TaNb$_{2}$WGa$_{2}$ (P4mm), 1 + 1 superlattice; OFR2; formation enthalpy: -0.1 eV/atom
Pd$_{2}$Te (P6$_{3}$/mmc); GGA-PBEsol; formation enthalpy: -0.2 eV/atom
ordered SrAgBiSe$_{1.5}$S$_{1.5}$ (P$\bar{1}$), 2 + 2 superlattice; GGA-PBEsol; formation enthalpy: -0.9 eV/atom
ordered ScTe$_{0.5}$Se$_{0.5}$ (R3m); BEEF-vdW (remark: doubtful: it includes the strain energy of another functional's geometry); formation enthalpy: -1.3 eV/atom
CsAg$_{2}$I$_{2}$Br (Cmcm); r²SCAN; formation enthalpy: -1.0 eV/atom
Rb$_{2}$ZrBr$_{6}$ (Fm$\bar{3}$m); PET-OMat-S (machine-learned potential); formation enthalpy: -1.8 eV/atom
MoAsP (Pmc2$_{1}$), 1 + 1 superlattice; DFT-LDA (remark: doubtful: it includes the strain energy of another functional's geometry); formation enthalpy: -0.4 eV/atom
Y$_{2}$CS (R3m); RPA@r2SCAN; formation enthalpy: -1.5 eV/atom